C on O's site next to Ta on Hf's site in monoclinic HfO2 (P21/c) (charge -1, on the O site with 4 Hf at 2.14 to 2.25 Å) was studied in DFT (r2SCAN) (remark: such values missed their lab check), where its initial-state O 1s core-level binding energy shift relative to the pristine crystal for an atom 3.3 Å from the defect center equals -0.27 eV, its initial-state O 1s BE shift vs. pristine bulk (one atom at 3.4 Å from the defect center, lower-valued of 2 distinct environments there) equals -0.35 eV, its initial-state ΔE_B(O 1s) w.r.t. perfect crystal (one atom at r = 3.4 Å from defect center, higher-valued of 2 site types at this r) equals -0.24 eV, its initial-state O 1s core-level binding energy shift relative to the pristine crystal for an atom 3.5 Å from the defect center equals -0.25 eV, its initial-state O 1s core-level binding energy shift relative to the pristine crystal for an atom 3.7 Å from the defect center equals -0.27 eV and its initial-state O 1s core-level binding energy shift relative to the pristine crystal for an atom 4.3 Å from the defect center equals -0.29 eV.
The Y–Si complex (YHf–SiHf) in hafnon (hafnium orthosilicate) (net charge -1 e) was studied in DFT (r2SCAN) (remark: such values missed their lab check), where its initial-state O 1s core-level shift (CLS) in binding energy vs. pristine bulk, mean over 2 atoms 3.2 Å from the defect centre equals -0.56 eV, its initial-state O 1s core-level binding energy shift relative to the pristine crystal for an atom 3.8 Å from the defect center equals -0.57 eV, its initial-state O 1s core-level shift (CLS) in binding energy vs. pristine bulk, mean over 2 atoms 3.9 Å from the defect centre equals -1.15 eV and its initial-state O 1s core-level binding energy shift relative to the pristine crystal for an atom 4.1 Å from the defect center equals -0.79 eV.